Computed values

tetragonal ZrAu4Zn3 in P4/mmm, no. 123
functional: PET-OMAD-S (machine-learned potential)
second-order elastic constant C44: 43.03 GPa
Poisson's ratio νH in the Hill approximation: 0.414
isotropic aggregate VP: 3.445 km/s
vt (polycrystal): 1.319 km/s
θD from the mean sound velocity: 175.1 K

cubic Cs3NaAu4 in Pm-3m, no. 221
functional: PBEsol
second-order elastic constant C44: 1.60 GPa
Poisson's ratio νH in the Hill approximation: 0.330
isotropic aggregate VP: 1.680 km/s
vt (polycrystal): 0.845 km/s
θD from the mean sound velocity: 81.70 K